Calculated properties

Crystal & Symmetry & System & Method & Workfunction [eV] \\
\hline
Cu2 In2 Sb1(110) slab & C2/m, monoclinic & film thickness 10.5 Å & r2SCAN & 4.43 \\
Nb1 Ru1 Ta2(110) slab & Fm$\bar{3}$m, cubic & film thickness 9.0 Å & HISS+SOC & 4.69 \\